Computed values

Bi2Se3 (R-3)
functional: PBEsol
remark: doubtful
conduction-band effective mass: 0.31 m_e
experimental value: Bi2Se3 (R-3m): electron mass = 0.155 m_e

CuGa2PS2 (I-4m2), uniaxial strain ε = +1.5% along [001]
functional: LDA
conduction-band effective mass: 0.10 m_e

BaBe2MgB2O6F2 (P-3)
functional: PBEsol
conduction-band effective mass: 0.53 m_e

GeSi13 (Cm), at 1.5 gigapascals
functional: LDA
remark: doubtful
conduction-band effective mass: 0.25 m_e

Sr2Ca2MgCdP4 (Cm), +1% uniaxial strain along [100]
functional: r2SCAN
conduction-band effective mass: 0.38 m_e

CaMgTi4O10 (Amm2), uniaxial strain ∥ [001]: +1%, transverse dimensions constant
functional: r2SCAN
remark: doubtful
conduction-band effective mass: 1.37 m_e

Na2BaBe2F8 (R-3m), at the lattice parameters of Na2SrBe2F8
functional: HSE06
conduction-band effective mass: 0.55 m_e

C8H4N2S2 (P21/c)
functional: rVV10
remark: doubtful
conduction-band effective mass: 4.38 m_e

C4H3Cl2NS (P21/c)
functional: HSE06+D3(BJ)
conduction-band effective mass: 1.83 m_e

BeMg4Se5 (I-4)
functional: PBEsol
conduction-band effective mass: 0.19 m_e

C2H6Hg (P21/c), under +2.25% shear between [001] and [010]
functional: r2SCAN+D3(BJ)
conduction-band effective mass: 0.78 m_e

SrCu2O2 (I41/amd), (100)-plane biaxial strain: -1.5%
functional: r2SCAN
conduction-band effective mass: 0.33 m_e